- orthorhombic Al₅P₃As₂(100) surface (Imm2, No. 44), d_slab = 5.9 Å: vdW-DF-cx ionization potential 5.53 eV
- monoclinic AlGa₃P₃As(010) surface (Cm, No. 8), d_slab = 7.9 Å: LDA ionization potential 5.57 eV
- orthorhombic Ga₅NP₃As(100) surface (Imm2, No. 44), d_slab = 5.6 Å: r2SCAN mean distance to the nearest neighbour 2.228 Å, distance between the film's outermost nuclei 4.488 Å, shortest distance between two atoms 1.945 Å
- trigonal MoWTaP₃ (P3m1, No. 156), C replacing P (C(P)) (next to 3 Ta and 3 W), substitution level 1/12: r2SCAN+D3(BJ)+SOC (remark: doubtful: it includes the strain energy of another functional's geometry) substitution energy 1.83 eV
- fcc indium, neutral interstitial H (Hᵢ), 27-atom host supercell, chemical potentials taken from the elemental phases: PBEsol (remark: doubtful: it includes the strain energy of another functional's geometry) defect formation energy 0.51 eV
- trigonal GeSi₅C₅Sn (P3m1, No. 156), neutral Si vacancy (V(Si)) (site 3 of 5), supercell size: 36 atoms: PBE density of states within about 0.4 eV of the Fermi level 0.160 states/eV per atom
- brookite titania(010) surface (Pbca, No. 61), d_slab = 13.9 Å: r2SCAN electron affinity 5.51 eV [experiment: TiO2 (phase not stated): electron affinity = 3.9 eV]
- cubic thorium hexaboride(311) surface (Pm3̄m, No. 221), d_slab = 3.7 Å: r2SCAN density of states within about 0.2 eV of the Fermi level 0.378 states/eV per atom